Calculated properties

- •Ga≡N3 defect near the interface of SiO2 on polar-face GaN, 0.7 Å into the GaN from interface 1, the Ga face, (0001), of GaN against SiO2, total charge 0, reaction: among the atoms of Ga-F + H2O, a step that breaks Ga-O, Ga-F and O-H and forms Ga-O, Ga-O and F-H: r2SCAN + harmonic transition-state theory (remark: one path at one site in one model; a more direct path may be much lower; an end point may not be fully relaxed; may include a change elsewhere in the stack; only H's modes are counted, with one too many at the saddle; no tunnelling; not checked against measurements) kinetic isotope effect on the forward rate, hydrogen over deuterium (at 125 °C) 1.5, kinetic isotope effect on the forward rate, hydrogen over deuterium (at 400 °C) 1.2
- C54 TiSi2(001)/TiN(111) (Ti-terminated) coincidence interface with Co at a substitutional Si site, minimum-energy site, area per solute 1.38 nm², surface cells matched 7:19, θ = 4.2°, ε(TiN) = -3.1% and -3.6%, a < b < c convention: DFT (r2SCAN) (remark: an idealized interface, with no sites tried inside the TiN; the host has moments that may be an artifact; the interface was relaxed in a higher electronic state) shortest Co-Si distance from the solute 2.23 Å, shortest Co-Ti distance from the solute 2.52 Å, Hirshfeld magnetic moment of the Co solute 0.00 μB, Voronoi volume of the Co solute 12.4 Å³
- amorphous InGaZnO_x (In/Ga/Zn molar ratio 1/3/2), O atom (bonded to 1 In, 1 Ga and 2 Zn; 3.93 Å from the defect) at interstitial H (charge +1; as a hydroxyl; nearest metals Ga at 2.3 Å, Zn at 2.4 Å, Zn at 2.4 Å, Ga at 2.7 Å and Zn at 2.7 Å): DFT (r2SCAN) (remark: such values missed their lab check; a learned potential made the glass) quadrupole coupling C_Q of ¹⁷O -2.06 MHz, field-gradient asymmetry η 0.15
- copper impurity in the Σ = 5 (001) twist grain boundary of bcc molybdenum, 1.01 solute atoms/nm²: DFT (r2SCAN) (remark: this method missed its lab check) segregation energy from its most stable site in bulk Mo (negative if bound) (most stable site) -0.89 eV
- single Mg adatom on Si(111) with one CH3 on each top Si atom, without surface reaction: DFT (PBEsol) (remark: the same calculation in r2SCAN+rVV10 missed its lab check) binding energy against the free atom (positive if bound) 0.05 eV
- substitutional defect Pb_W in an unsupported 2H-WSe2 sheet one monolayer thick: rev-vdW-DF2 (remark: not checked against measurements) formation energy when neutral (from fcc Pb and bcc W) 5.15 eV
- Ge(100)-(2×1), with one OH and one H on each dimer, and every OH on the same side of the row, C atom (in C2H6In; bonded to 3 H and In; one of 2 alike) of reacted InMe3 (split into C2H6In (on O) and CH3 (on Ge)), coverage 0.78 per nm²: r2SCAN ΔSCF on r2SCAN+rVV10 geometries (remark: its lab check passed, but had no case like this; other products may be lower) core-level C 1s binding energy (from the vacuum level of the adsorbate-free surface, calibrated to one measured line) 288.49 eV
- Pb(HSO4)(H2O)5+ = Pb(SO4)(H2O)3 + 2 H2O + H+ (aqueous), ligand, in any protonation state: sulfate: ωB97M-V/C-PCM//B3LYP-D4 with no outer waters and a literature proton hydration energy (remark: the same calculation in ωB97M-V/SMD missed its lab check) pKa at 25 °C -3.2
- bare AlN(10-10), Mo atom (bonded to 6 C) of intact adsorbed Mo(CO)6, coverage 1.08 per nm²: PBEsol ΔSCF on r2SCAN+rVV10 geometries (remark: not checked against measurements; a bond of the surface opens; less sure for a transition metal in a compound) core-level Mo 3d5/2 binding-energy shift (relative to Mo bonded to 6 C in gaseous hexacarbonylmolybdenum) -2.54 eV
- Mg GB diffusion in fcc Rh (along the Σ3(112)[1-10] STGB): DFT (PBEsol) (remark: the same calculation in r2SCAN missed its lab check) migration barrier of the pair of substitutional Mg and a vacancy on Rh sites (along [1-10]) 1.49 eV, migration barrier of the pair of substitutional Mg and a vacancy on Rh sites (along [11-1]) 1.61 eV, migration barrier of the Mg interstitial or interstitialcy (along [1-10]) 0.68 eV, migration barrier of the Mg interstitial or interstitialcy (along [11-1]) 0.68 eV
- clean RuAl(110), ordered monolayer of the thiol C2H6S (R-SH → RS* + ½ H2, R = ethyl), 3.99 molecules/nm², 1 per cell: BEEF-vdW on rev-vdW-DF2 geometries (remark: not checked against measurements; r2SCAN+rVV10's magnetism here may be an artefact) reaction energy per molecule (from the uncoated surface and the gas, negative if favourable) -1.86 eV, work function of the uncoated surface 4.91 eV
- loss of one O atom from adsorbed HCHO to the Ru(0001) surface, leaving CH2* and O*, at a CH2CHCHCH2 precoverage of 2.0 per nm², surface cell area 1.02 nm²: harmonic transition-state theory on RPBE//rev-vdW-DF2 (remark: any barrier to entering the layer is left out) log10 of the reaction probability per collision from the gas (300 °C, if the layer doesn't block it) -7.2